We ran r2SCAN on KInSb3P in Pnma and found that its shear modulus μ is 17 GPa and its Young's modulus is 42 GPa.

We ran r2SCAN on TaV5C4 in C2/m and found that its shear modulus μ is 121 GPa and its Young's modulus is 312 GPa.

We ran r2SCAN on CaY2S3 in C2/m and found that its shear modulus μ is 54 GPa and its Young's modulus is 135 GPa.

When CaB2 in P6/mmm is calculated with r2SCAN, the shear modulus μ is 109 GPa and the Young's modulus is 253 GPa.

We ran r2SCAN on Ni3CuGe6 in I4/mmm and found that its shear modulus μ is 41 GPa and its Young's modulus is 110 GPa.

When La2SnO5 in Pnma is calculated with r2SCAN, the shear modulus μ is 52 GPa and the Young's modulus is 138 GPa.

When LuScSbAs in R3m is calculated with r2SCAN+rVV10, the shear modulus μ is 51 GPa and the Young's modulus is 127 GPa.

When SmLuO2(O2) in Cm is calculated with r2SCAN, the shear modulus μ is 51 GPa and the Young's modulus is 139 GPa.